Crystal & Space group & Case & Theory & Remark & Result \\
\hline
MgPb$_4$S$_5$ & C2/m & Al substitutional on Pb ($\mathrm{Al_{Pb}}$) (site 1 of 2), site fraction 1/12 & LDA & doubtful: it includes the strain energy of another functional's geometry & ΔE$_{sub}$ -0.23 eV \\
TeAsI & P2$_1$/m & neutral As vacancy ($\mathrm{V_{As}}$), cell size N$_{atoms}$ = 24 & HSE06+D3(BJ) & - & calculated max. energy gap near E$_F$ 1.303 eV; calculated occupied-unoccupied gap 0.000 eV \\
CdZn$_2$S$_3$ & Imm2 & (100) facet, slab thickness = 9.7 Å & vdW-DF-cx & - & E$_{vac}$ − E$_{VBM}$ 6.04 eV \\
Fe$_2$Co$_3$Pt$_2$ & C2/m & - & r²SCAN & doubtful: it relaxed to a cell whose proportions differ from the given one's by over 8% & net spin moment 1.77 μ_B/atom \\
Pb4SnSeTe4 & I4mm & (110) surface, 6.4 Å film & HSE06 & - & conduction band minimum below the vacuum level 3.26 eV \\
GaAl$_5$P$_5$As & P3m1 & - & HSE06 & - & calculated max. energy gap near E$_F$ 1.985 eV; calculated occupied-unoccupied gap 1.985 eV \\
SrAuIn & Pnma & (100) facet, slab thickness = 11.5 Å & MACE-MPA-0 (machine-learned potential) & - & surface energy σ 0.68 J m-2 \\
Y2ScAlO6 & C2/m & Cl substituting for O (3-fold site), 1 in 36 & PBEsol0 & - & calculated max. energy gap near E$_F$ 4.598 eV; calculated occupied-unoccupied gap 1.949 eV; net spin magnetization integrated over the cell 1 μ_B; maximum local spin moment 0.099 μ_B \\
CuCoSnSe$_4$ & Imma & - & r²SCAN & - & calculated band gap 0.28 eV \\
hcp Ru & P63/mmc & Ta substituting for Ru, 1 in 36 & r²SCAN & - & D(E) averaged from about 0.4 eV below to about 0.4 eV above E$_F$ 0.791 states/eV per atom \\
Ti$_4$CoBi$_2$ & I4/mcm & (101) facet, slab thickness = 8.7 Å & HSE06 & doubtful: it includes the strain energy of another functional's geometry & surface energy σ 1.57 J m-2 \\
ordered Rb$_{0.5}$K$_{0.5}$CdAs & P$\bar{3}$m1 & (11$\bar{2}$0) facet, slab thickness = 6.8 Å & PBEsol & - & E$_{vac}$ − E$_{VBM}$ 3.87 eV \\